InAgPdCo (Pmmm), cell parameters taken from PtPdAgIn | DFT (PBEsol) | N(E) within ~0.2 eV of E_F 1.028 states/eV per atom | mean Fermi velocity ⟨v_F⟩ 1.825 10⁵ m/s | spin polarization P close to the Fermi level -71.48 % | maximum spin magnetic moment on a single atom 1.391 Bohr magnetons
Hf3S3Se2Te (P3m1) | HSEsol+SOC | N(E) within ~0.2 eV of E_F 0.139 states/eV per atom
Sn2YN3 (I4/mmm) | rev-vdW-DF2 | N(E) within ~0.2 eV of E_F 0.290 states/eV per atom
Si4C3Ge (P-43m), at 4 GPa | HSE12 | N(E) within ~0.2 eV of E_F 0.043 states/eV per atom
RhMgSi (P-62m), cell parameters taken from MgRhGa | HSE06 hybrid DFT | N(E) within ~0.2 eV of E_F 0.321 states/eV per atom
OsMn2Si (Pmmm) | DFT-LDA | N(E) within ~0.2 eV of E_F 0.761 states/eV per atom | mean Fermi velocity ⟨v_F⟩ 2.231 10⁵ m/s | spin polarization P close to the Fermi level 64.37 % | maximum spin magnetic moment on a single atom 2.399 Bohr magnetons
Au2Hf (P6/mmm), cell parameters taken from HfCu2 | HSE06 hybrid DFT | N(E) within ~0.2 eV of E_F 0.341 states/eV per atom | mean Fermi velocity ⟨v_F⟩ 7.485 10⁵ m/s
Ti2Ge (P4/nmm) | HSE06 hybrid DFT | N(E) within ~0.2 eV of E_F 0.646 states/eV per atom